{"formula": "Ti2MnNi2Al5", "sg": "P4/mbm", "xc": "r2SCAN + SOC", "orbital moments (spins along c, Mn) [μB]": 0.021, "orbital moments (spins along a, Mn) [μB]": 0.016}
{"formula": "Ti3Mn4P4", "sg": "Immm", "xc": "r2SCAN + SOC", "magnetic anisotropy constant [MJ/m³]": 0.10, "magnetic anisotropy energy [meV per magnetic atom]": 0.023}
{"formula": "SrTc2O8", "sg": "R-3", "case": "T/K = 300", "xc": "r2SCAN", "lattice thermal conductivity (a) [W/(m K)]": 1.5, "lattice thermal conductivity (b) [W/(m K)]": 1.5, "lattice thermal conductivity (c) [W/(m K)]": 1.4}
{"formula": "amorphous Si3N4", "case": "Ru_{Si}, averaged over sites", "xc": "HSE06", "remark": "this method missed its lab check in oxides; a learned potential made the glass", "vertical level above valence band (charge 0 to -1) [eV]": 2.61, "vertical level below conduction band (charge 0 to -1) [eV]": 1.60, "vertical level above valence band (charge -1 to 0) [eV]": 1.08, "vertical level below conduction band (charge -1 to 0) [eV]": 3.14, "vertical level above valence band (charge -1 to -2) [eV]": 3.55, "vertical level below conduction band (charge -1 to -2) [eV]": 0.66}
{"formula": "Ag6Au2Ga", "sg": "C2/m", "case": "197Au Mössbauer parameters", "xc": "r2SCAN", "quadrupole splitting (Au) [mm/s]": -0.30, "field gradient Vzz (Au) [×10²¹ V/m²]": -2.82, "field gradient's asymmetry (Au)": 0.12}
{"formula": "Ti3Fe2Ru", "sg": "P4/mmm", "xc": "r2SCAN + SOC", "orbital moments (spins along c, Fe) [μB]": 0.018, "orbital moments (spins along a, Fe) [μB]": 0.018}
{"formula": "Ir4InSn6", "sg": "I-42m", "case": "193Ir Mössbauer parameters", "xc": "r2SCAN", "quadrupole splitting (Ir) [mm/s]": -0.77, "field gradient Vzz (Ir) [×10²¹ V/m²]": -4.42, "field gradient's asymmetry (Ir)": 0.92}
{"formula": "Ca2Ag2IrO6", "sg": "C2/m", "xc": "r2SCAN", "field gradient Vzz (Ir) [×10²¹ V/m²]": -28.9, "field gradient's asymmetry (Ir)": 0.21, "quadrupole coupling size (Ir) [MHz]": 571, "highest NQR line (Ir) [MHz]": 287}
{"formula": "Pd2Pt", "sg": "P-3m1", "xc": "r2SCAN + SOC", "orbital moments (spins along c, Pd) [μB]": 0.042, "orbital moments (spins along c, Pt) [μB]": 0.080, "orbital moments (spins along a, Pd) [μB]": 0.023, "orbital moments (spins along a, Pt) [μB]": 0.130}
{"formula": "MoMnRuAl", "sg": "F-43m", "xc": "r2SCAN", "Curie Weiss temperature [K]": -1150}
{"formula": "Ba2BiInS5", "sg": "Cmc21", "xc": "HSE06 + SOC", "undoped Seebeck coefficient (a, 900 K) [μV/K]": -499, "undoped Seebeck coefficient (b, 900 K) [μV/K]": -31, "undoped Seebeck coefficient (c, 900 K) [μV/K]": 1023}
{"formula": "TiTaCrRu", "sg": "P4mm", "xc": "r2SCAN + SOC", "magnetic anisotropy constant [MJ/m³]": 0.13, "magnetic anisotropy energy [meV per magnetic atom]": 0.046}
{"formula": "K3Li2GaF9", "sg": "P-3m1", "xc": "r2SCAN", "spin wave stiffness [meV Å²]": 125, "exchange stiffness [pJ/m]": 0.27}
{"formula": "Mg1.5Ni0.5V2O7", "sg": "P2_1/c", "case": "random solid solution", "xc": "r2SCAN+U", "mixing energy [meV/atom]": 0.1, "interaction parameter [eV per shared site]": 0.004, "net spin moment [μB/atom]": 0.00}
{"formula": "MgZrIr4Zn2", "sg": "P4/mmm", "xc": "r2SCAN", "field gradient Vzz (Ir) [×10²¹ V/m²]": -2.45, "field gradient's asymmetry (Ir)": 0.00, "quadrupole coupling size (Ir) [MHz]": 48.4, "highest NQR line (Ir) [MHz]": 24.2}
{"formula": "Zr4AuZn5", "sg": "C2/m", "xc": "r2SCAN", "field gradient Vzz (Au) [×10²¹ V/m²]": 11.8, "field gradient's asymmetry (Au)": 0.90, "quadrupole coupling size (Au) [MHz]": 157, "highest NQR line (Au) [MHz]": 88.3}
{"formula": "amorphous Ge-Se-As (34 at.% Se and 28 at.% As, balance Ge)", "xc": "r2SCAN with HSE06's shift", "remark": "a learned potential made the glass", "refractive index at 1550 nm": 3.612}
{"formula": "BaAuSe3", "sg": "P2_1/m", "xc": "r2SCAN + SOC", "remark": "The undoped crystal's own electrons and holes change the coefficient by 10 μV/K or more up to 10²¹ per cm³ at 300 K, up to 10²¹ at 600 K and up to 10²¹ at 900 K, and the second set's often at heavier doping and lower temperature too. Those values, of which some even have their sign reversed, hang on the overlap, and on giving electrons and holes the same relaxation time. r2SCAN can close a real gap. HSE06 gives these bands no gap", "undoped Seebeck coefficient with scattering by density of states (600 K) [μV/K]": 1}
{"formula": "AuI", "sg": "P42/ncm", "xc": "GW (G₀W₀@r2SCAN)", "theoretical band gap [eV]": 2.58}
{"formula": "Ca2Mg(CO3)3", "sg": "P31c", "case": "T/K = 300", "xc": "r2SCAN", "lattice thermal conductivity within one 100 nm grain (a) [W/(m K)]": 2.5, "lattice thermal conductivity within one 100 nm grain (b) [W/(m K)]": 2.5, "lattice thermal conductivity within one 100 nm grain (c) [W/(m K)]": 2.2}
{"formula": "orthorhombic GeS2", "xc": "r2SCAN+rVV10 and r2SCAN", "electron polaron mass [m_e]": 2.3, "hole polaron mass [m_e]": 12}
{"formula": "cubic Sc2O3", "sg": "Ia-3", "case": "interstitial Mo", "xc": "r2SCAN with HSE06 band edges", "remark": "further charges may be stable", "unpaired electrons (charge +2)": 2}
{"formula": "sillenite Bi12SiO20", "case": "Eu_{Bi}, growth conditions most conducive to defect formation", "xc": "r2SCAN with HSE06 band edges", "formation energy with Fermi level in mid gap [eV]": 0.81}
{"formula": "CuAuGa4", "sg": "P4/mmm", "case": "197Au Mössbauer parameters", "xc": "r2SCAN", "quadrupole splitting (Au) [mm/s]": -0.81, "field gradient Vzz (Au) [×10²¹ V/m²]": -7.64, "field gradient's asymmetry (Au)": 0.00}